Calculated properties

Crystal, Space group, Case, Theory, Remark, Result
Ti2NCl2, P-3m1, -, DFT-r2SCAN, -, E(first peak) − E(first inflection) 0.6 eV
Ga1 Mn2 O6 Pa1, "R3, #146", -, "HSE06, on the structure from r2SCAN", -, clamped-ion dielectric permittivity ε(∞) 4.31
Cd5TeS4, I-4, temperature: 300, "derived from AMSET without the carriers' screening of phonons (r2SCAN's bands fitted to HSE06's, with spin-orbit coupling), and from the phonons' Boltzmann equation (r2SCAN)", -, n-type zT_max at 600 K with κ_lat extrapolated from 300 K 0.081
palmierite-type Ba₃V₂O₈, -, -, "r2SCANh, of the electrons alone, at long wavelengths", -, refractive index anisotropy (Δn) 0.014; index of refraction 1.883
O4 Si1 Zr1, "I4₁/amd, #141", -, "a photodiode's simulation (drift-diffusion, with HSE06's gap and AMSET on r2SCAN's bands)", -, photodiode quantum efficiency (QE) at 248 nm 0.00 %
InGaTe, P3m1, -, r2SCAN+rVV10, -, mean atomic volume 26.9 Å³/atom
Mo1 O6 V3, "R3, #146", -, "HSE06 with spin-orbit coupling where it matters, at 300 K", without spin-orbit coupling, electron density-of-states effective mass (HSE06) 2.97 m0
Ni2 Sc1 Sn2 Ti1, "R3m, #160", -, r2SCAN+rVV10, -, mean atomic volume 18.0 Å³/atom
Ca1 O4 Rh2, "Pnma, #62", -, r2SCANh, -, formation enthalpy -1.72 eV/atom
As1 In1 Te1 Zn1, "R3m, #160", -, "a photodiode's simulation (drift-diffusion, with HSE06's gap and AMSET on r2SCAN's bands)", -, photodetector bandwidth 10.51 GHz; product of 3 dB bandwidth and QE 10.51 GHz; photocurrent density at saturation 1310.2 A/cm²; photodiode quantum efficiency (QE) at 355 nm 100 %
S3 Sr1, "Aea2, #41", -, the Bethe-Salpeter equation for an X-ray absorption spectrum (on r2SCAN's bands), at one of S's 2 sites, BSE absorption cross-section at the first S K-edge peak 0.36 Mb
Cd1 Ga1 S1 Sb1, "R3m, #160", -, "derived from AMSET without the carriers' screening of phonons (r2SCAN's bands fitted to HSE06's, with spin-orbit coupling), and from the phonons' Boltzmann equation (r2SCAN+rVV10)", -, n-type zT_max at 600 K with κ_lat extrapolated from 300 K 0.080
B1 YBi, -, -, "derived from Eliashberg theory (on r2SCAN's linear response, with PBEsol's spin-orbit correction)", -, Bc(0 K) 0 mT
As1 La1 P4, "P2₁/m, #11", -, BSE on r2SCAN, -, phosphorus K-edge XANES linear dichroic signal 0.26 Mb; redshift of the first phosphorus K-edge peak from the conduction band onset by the Bethe-Salpeter equation -1.0 eV
perovskite LaWN₃, -, -, a fit to the RPA's screening (on r2SCAN's bands), -, screening wavenumber 1.46 Å⁻¹
Al4 Co2 Mn1, "P4/mmm, #123", (201) surface, DFT-r2SCAN, -, surface energy 2.07 J/m2
Fe8 Zn1, "I4/mmm, #139", (001) surface, DFT-r2SCAN, -, surface energy 2.24 J/m2
Nd3Ta2N6, I4/mmm, no spin, DFT-r2SCAN, -, G-modulus 93.9 GPa; E-modulus 240 GPa
Ag2CdSiTe4, I-42m, -, strained cells' stresses (r2SCAN), -, longitudinal elastic constant supplied to AMSET 64 GPa
ordered In₀.₂₅Al₀.₇₅N, "Cm, #8", (11-1) surface, DFT-r2SCAN, -, surface energy 1.94 J/m2
Ga2 Ge1 Te1, "I-42d, #122", "temperature: 300, mass of: Te, mass: 72.6", "Boltzmann equation in r2SCAN+rVV10, with Te's mass set to 72.6", -, "directionally averaged κL at 300 K from the r2SCAN phonon BTE with one element's mass altered 11.23 W/m-K; r2SCAN Boltzmann-transport lattice thermal conductivity κl along the best-conducting direction at 300 K after mass substitution on one element 11.57 W/m-K; minimum over directions of the lattice thermal conductivity κl at 300 K from r2SCAN Boltzmann transport with mass substitution on one element 10.54 W/m-K; κL,max/κL,min at 300 K (r²SCAN, BTE, mass of one element modified) 1.10; r2SCAN BTE isotope-pure κph at T = 300 K, averaged over directions, with one element assigned a different mass 11.51 W/m-K; mean relative phonon linewidth at 300 K (BTE, r2SCAN, one element's mass changed) 0.89 %"
Lu1 O4 W1, "P2/c, #13", -, r2SCAN+U+rVV10, -, mass per unit volume 10.04 g cm⁻³; energy relative to competing phases 8 meV/atom
Ti3ZnN, Pm-3m, -, DFT-r2SCAN, -, mean atomic volume 13.6 Å³/atom
Ni5 Se2 Sn1, "I4/mmm, #139", -, DFT-r2SCAN, -, mass per unit volume 7.49 g cm⁻³; energy relative to competing phases -29 meV/atom; E_coh per atom 4.22 eV/atom; electronic density of states at the Fermi level N(EF) 0.42 per eV per atom